Calculated properties

| Crystal | Symmetry | Case | Method | Change in the relaxation volume on pairing [Å³] | Largest displacement of a host atom [Å] | Bader charge of Ru [e] | Shortest Ru-Mo distance [Å] | Displacement of Ru off the lattice site [Å] | Bader charge of O [e] |
|---|---|---|---|---|---|---|---|---|---|
| molybdenum | Im-3m | substitutional-interstitial Ru-O pair (Ru on the Mo site), separated by 2.95 Å, 2 host atoms adjacent to both, 4 Mo around O, 108-site supercell | r²SCAN | 1.1 | 0.22 | -0.80 | 2.68 | 0.09 | -1.22 |